{"compound": "Mn at the Σ17 (410)[001] symmetric tilt grain boundary in fcc Cu", "system": "substituting for Cu, 1.26 solute atoms per nm²", "method": "PBEsol + Landauer transport", "remark": "the same calculation in r2SCAN missed its lab check on pure metals' clean boundaries; the functionals differ widely on the added resistance; what a magnetic solute adds depends strongly on the functional; may not be converged", "spin-resolved specific resistance (spin up) [fΩ m²]": 0.265, "spin-down resistance-area product [fΩ m²]": 0.379}
{"compound": "the B20 CoSi(001) / 7.8 C atoms per nm² / B20 CoSi(001) junction", "system": "listed from the bottom up, close-packed rows parallel", "method": "r2SCAN + Landauer transport", "remark": "this method missed its lab check on sharp joins of pure metals; an idealized interface; sensitive to the cell, as the crystal has few channels; a lower structure may exist", "spin-resolved specific resistance (spin up) [fΩ m²]": 81.9, "spin-down resistance-area product [fΩ m²]": 109}
{"compound": "Σ3 (552)/(112)[1-10] ATGB in CsCl-type RuAl", "method": "LDA + Landauer transport", "remark": "the same calculation in r2SCAN missed its lab check on pure metals' clean boundaries; its magnetic state is unsure", "spin-resolved specific resistance (spin up) [fΩ m²]": 3.01, "spin-down resistance-area product [fΩ m²]": 3.01}
{"compound": "Mn-doped Σ9 (221)[1-10] symmetric tilt grain boundary in fcc Ir", "system": "occupying Ir lattice sites, 4.51 solutes per nm²", "method": "PBEsol + Landauer transport", "remark": "the same calculation in r2SCAN missed its lab check on pure metals' clean boundaries; what a magnetic solute adds depends strongly on the functional; may not be converged", "spin-resolved specific resistance (spin up) [fΩ m²]": 1.27, "spin-down resistance-area product [fΩ m²]": 1.76}
{"compound": "the (11-23)[1-100] symmetric tilt grain boundary in hcp Ti", "method": "r2SCAN + Landauer transport", "remark": "this method missed its lab check; may depend on the cell's size; its magnetic state is unsure", "spin-resolved specific resistance (spin up) [fΩ m²]": 9.01, "spin-down resistance-area product [fΩ m²]": 10.3}
{"compound": "body-centred cubic Mo(110) / melt-quenched MoO3 / body-centred cubic Mo(110) structure with a MoO3 thickness near 7 Å", "system": "energetically most favorable of 3 small supercell samples, bottom-to-top layer order, in-plane alignment with close-packed rows parallel", "method": "LDA + Landauer transport", "remark": "the same calculation in r2SCAN missed its lab check on sharp joins of pure metals; a learned potential made the glass; the film has reacted with the leads; its magnetic state is unsure", "spin-resolved specific resistance (spin up) [fΩ m²]": 8.91, "spin-down resistance-area product [fΩ m²]": 8.64}
{"compound": "Mn at the (10-12)[1-210] symmetric tilt grain boundary in hcp Ru", "system": "substituting for Ru, 2.92 solute atoms per nm²", "method": "r2SCAN + Landauer transport", "remark": "this method missed its lab check on pure metals' clean boundaries; what a magnetic solute adds depends strongly on the functional; the functionals differ on the solute's moment; may not be converged", "spin-resolved specific resistance (spin up) [fΩ m²]": 1.07, "spin-down resistance-area product [fΩ m²]": 1.10}
{"compound": "Co substituting for Al at the (211) twin boundary in θ-CuAl2", "system": "GB solute coverage = 2.71 atoms nm⁻²", "method": "PBEsol + Landauer transport", "remark": "the same calculation in r2SCAN missed its lab check on pure metals' clean boundaries; may include another fault beside the boundary; what a magnetic solute adds depends strongly on the functional; the functionals differ on the solute's moment; may not be converged; its magnetic state is unsure", "spin-resolved specific resistance (spin up) [fΩ m²]": 2.62, "spin-down resistance-area product [fΩ m²]": 2.62}
{"compound": "B20 CoSi(001) / about 10 Å of melt-quenched TiN / B20 CoSi(001) junction", "system": "energetically most favorable of 3 small supercell samples, bottom-to-top layer order, in-plane alignment with close-packed rows parallel", "method": "r2SCAN + Landauer transport", "remark": "this method missed its lab check on sharp joins of pure metals; a learned potential made the glass; the film is partly ordered; sensitive to the cell, as the crystal has few channels", "spin-resolved specific resistance (spin up) [fΩ m²]": 148, "spin-down resistance-area product [fΩ m²]": 255}
{"compound": "bcc Mo(110) / about 7 Å of melt-quenched MoO2 / fcc Rh(111) junction", "system": "the lowest in energy of 3 small samples, listed from the bottom up, matched at 14:15 surface cells, strained by up to 1.7%, each crystal's close-packed rows turned from the last one's by 11°", "method": "PBEsol + Landauer transport", "remark": "the same calculation in r2SCAN missed its lab check on sharp joins of pure metals; a learned potential made the glass; its magnetic state is unsure", "spin-resolved specific resistance (spin up) [fΩ m²]": 12.1, "spin-down resistance-area product [fΩ m²]": 18.3}
{"compound": "bcc Mo(110) / 29 O atoms per nm² / hcp Ru(0001) junction", "system": "stacking from bottom to top, 14:15 coincidence cell, strain ≤ 1.4%, close-packed rows rotated by 11° from one crystal to the next", "method": "PBEsol + Landauer transport", "remark": "the same calculation in r2SCAN missed its lab check on sharp joins of pure metals; an idealized interface; its magnetic state is unsure; a lower structure may exist", "spin-resolved specific resistance (spin up) [fΩ m²]": 15.2, "spin-down resistance-area product [fΩ m²]": 14.5}
{"compound": "the Σ13 (510)[001] symmetric tilt grain boundary in fluorite CoSi2", "method": "r2SCAN + Landauer transport", "remark": "this method missed its lab check on pure metals' clean boundaries", "spin-resolved specific resistance (spin up) [fΩ m²]": 3.20, "spin-down resistance-area product [fΩ m²]": 2.93}
{"compound": "Co at the Σ5 (210)[001] symmetric tilt grain boundary in fcc Rh", "system": "substituting for Rh, 6.19 solute atoms per nm²", "method": "r2SCAN + Landauer transport", "remark": "this method missed its lab check on pure metals' clean boundaries; what a magnetic solute adds depends strongly on the functional; may not be converged", "spin-resolved specific resistance (spin up) [fΩ m²]": 1.08, "spin-down resistance-area product [fΩ m²]": 1.23}
{"compound": "manganese substituted for nickel at the (110) twin boundary in MnP-structured NiSi", "system": "GB solute coverage = 2.94 atoms nm⁻²", "method": "LDA + Landauer transport", "remark": "the same calculation in r2SCAN missed its lab check on pure metals' clean boundaries; the functionals differ widely on the added resistance; what a magnetic solute adds depends strongly on the functional; the functionals differ on the solute's moment; may not be converged", "spin-resolved specific resistance (spin up) [fΩ m²]": 3.36, "spin-down resistance-area product [fΩ m²]": 3.60}
{"compound": "bcc Mo(110) / 9 atomic planes of O-terminated monoclinic MoO2(010) / bcc W(110) junction", "system": "bottom-to-top order, 12:3:12 commensurate interface supercell (surface cells per layer), max. strain 3.8%, layer-to-layer twist of close-packed rows 12°, then 12°", "method": "PBEsol + Landauer transport", "remark": "the same calculation in r2SCAN missed its lab check on sharp joins of pure metals; an idealized interface; a layer is distorted or partly rebuilt; its magnetic state is unsure; a lower structure may exist", "spin-resolved specific resistance (spin up) [fΩ m²]": 7.69, "spin-down resistance-area product [fΩ m²]": 7.69}
{"compound": "(30-32) twin grain boundary in WC-structured MoP", "method": "LDA + Landauer transport", "remark": "the same calculation in r2SCAN missed its lab check on pure metals' clean boundaries; its magnetic state is unsure", "spin-resolved specific resistance (spin up) [fΩ m²]": 4.92, "spin-down resistance-area product [fΩ m²]": 4.92}
{"compound": "Σ3 (112) symmetric tilt grain boundary about the [1-10] axis in CsCl-type NiAl, with Mn substituting for Al", "system": "GB solute coverage = 4.98 atoms nm⁻²", "method": "PBEsol + Landauer transport", "remark": "the same calculation in r2SCAN missed its lab check on pure metals' clean boundaries; what a magnetic solute adds depends strongly on the functional; may not be converged", "spin-resolved specific resistance (spin up) [fΩ m²]": 0.764, "spin-down resistance-area product [fΩ m²]": 1.43}
{"compound": "Co-doped Σ7 (321)[-111] symmetric tilt grain boundary of bcc W", "system": "occupying W lattice sites, 5.32 solutes per nm²", "method": "PBEsol + Landauer transport", "remark": "the same calculation in r2SCAN missed its lab check on pure metals' clean boundaries; the solute changed the boundary's structure; what a magnetic solute adds depends strongly on the functional; the functionals differ on the solute's moment; may not be converged; its magnetic state is unsure", "spin-resolved specific resistance (spin up) [fΩ m²]": 2.96, "spin-down resistance-area product [fΩ m²]": 2.96}